Crystal	System	Theory	Remark	Electron affinity [eV]
Bi	atomically thin sheet	vdW-DF-cx	doubtful: the k-points may have missed a band edge, or a crossing of bands	3.4
PdPtS2Se2	atomically thin sheet, uniaxial Δa/a0 = +2.25% at fixed transverse dimensions, with a the shortest lattice vector	HSE06@PBE	-	4.0
Sb2SeTe2	atomically thin sheet, under an in-plane biaxial strain of -3%	DFT-PBEsol	doubtful	3.7
S6SiSn2	atomically thin sheet	DFT (r2SCAN)	-	5.2
In2SbScSe2Te4	atomically thin sheet	hybrid DFT (HSE06)	doubtful	5.1
GeSb2Te4	atomically thin sheet	DFT-PBEsol	-	4.1
SSeW	atomically thin sheet	DFT-PBE	doubtful	3.2
Ga4SSeTe2	atomically thin sheet, uniaxially strained by -2% along a shortest lattice vector	HSE06@PBE	doubtful	3.5
BiGe3Sb5Te12	atomically thin sheet	DFT-PBEsol	-	4.1
GaTe	atomically thin sheet, under an in-plane biaxial strain of -1%	DFT-PBEsol	-	3.8
ordered GeS0.5Se0.5	atomically thin sheet, under an in-plane biaxial strain of -1.2%	DFT (r2SCAN)	-	3.2
ordered AlSe0.5S0.5	atomically thin sheet	DFT (LDA)	-	4.1